## free-standing slab model of the anatase (I41/amd) TiO₂ (101) surface containing 6 cation layers, 2×1 supercell, non-passivated, 2 Gd_Ti and 1 V_O in each 39 Å² cell, dopants placed in the outermost cation layer
one-shot HSE06 on r2SCAN+rVV10 orbitals and geometries results
remark: the same calculation in r2SCAN+rVV10 missed its lab check
dopant segregation energy ΔE_seg from the slab centre (negative when favoured): -0.353 eV per Gd

## unsupported 6-cation-layer (010) slab cleaved from ferroelectric o-Hf₀.₅Zr₀.₅O₂ (Pca21), polar axis c, Hf and Zr in alternate planes, 2×1 cell, bare, doped with 2 Gd for Hf and 1 O vacancy per 53 Å² cell, dopants in the outermost cation layer
LDA on r2SCAN+rVV10 geometries results
remark: the same calculation in r2SCAN+rVV10 missed its lab check; the doped film is only metastable with the dopants in the middle; includes a rearrangement of a face with the dopants in the middle
dopant segregation energy ΔE_seg from the slab centre (negative when favoured): -0.057 eV per Gd